According to DFT-r2SCAN, a neutral O vacancy (site 4 of 4) in rhombohedral Ba2SrCr2O8 (R3m) (26-atom supercell) (remark: doubtful) has a maximum spin magnetic moment on a single atom of 2.108 μB.

According to mBEEF, the (11-20) surface of trigonal RbIrPoO6 (P312) (thickness t = 5.5 Å) has a maximum spin magnetic moment on a single atom of 0.308 μB.